| Compound | Space group | Functional | Remark | Energy of mixing from GaB2NAs2 and GaAl2NAs2 in the P3m1 structure [meV/atom] |
|---|---|---|---|---|
| monoclinic GaAlBNAs2 | No. 8 | PET-MAD-S 1.6 (machine-learned potential) | doubtful: the cell and its end members may not have kept one structure | 101.1 |